When In3Rh2Ti2 (R-3m) is calculated with r²SCAN, the mean interband ε″ (800–2500 nm) is 24.

We ran r²SCAN on Nb4C2SbP (P-6m2) and found that its mean interband ε″ (800–2500 nm) is 39.

We ran r²SCAN on La2Pt3ZnP4 (P-4m2) and found that its mean interband ε″ (800–2500 nm) is 33.

When Li4AmAs2 (R-3m) is calculated with r²SCAN, the mean interband ε″ (800–2500 nm) is 6.1.